Simulation summary

CH$_{3}$NHCH* → CH$_{3}$NHC* + H* on Mo(110)
functional: harmonic transition-state theory on rev-vdW-DF2
remark: this method missed its lab check on barriers
log10 of the forward rate constant in s⁻¹ (200 °C): 10.5
log10 of the forward rate constant in s⁻¹ (300 °C): 11.0
log10 of the forward rate constant in s⁻¹ (400 °C): 11.3
log10 of the backward rate constant in s⁻¹ (300 °C, per site at unit coverages): 5.3

the reaction COH* → CO* + H* on Ru(10-11)
functional: harmonic transition-state theory on RPBE//rev-vdW-DF2
log10 of the forward rate constant in s⁻¹ (200 °C): 3.9
log10 of the forward rate constant in s⁻¹ (300 °C): 5.6
log10 of the forward rate constant in s⁻¹ (400 °C): 6.7
log10 of the backward rate constant in s⁻¹ (300 °C, per site at unit coverages): -0.7